Computed values

| Formula | Functional | Remark | Result |
|---|---|---|---|
| P-3m1 ZrTe2(0001) on I4/m Nb5Se4(110) | r2SCAN+rVV10 | - | work of separation 0.568 J/m²; shortest distance across 3.08 Å; contact potential 1.25 eV |
| TaN on Cd2SeTe(110) | r2SCAN with HSE06 band edges | this method failed a lab check: a barrier's change between two contacts on one III–V crystal; this method failed a lab check: a barrier's change between two nitrides or other such compounds on Si or Ge | electron barrier -0.0297 eV; hole barrier 1.13 eV |
| Im-3m Nb(111) grown on P-3m1 La<sub>2</sub>O<sub>2</sub>S(0001) | r2SCAN+rVV10 | - | shortest distance across 2.06 Å; interface dipole 1.55 eV |
| Pm-3m BaZrO3(110) on R3m CsGeI3(11-20) | r2SCAN+rVV10 with HSE06 band edges | - | valence offset (film less substrate) -1.83 eV; conduction offset (film less substrate) 1.78 eV |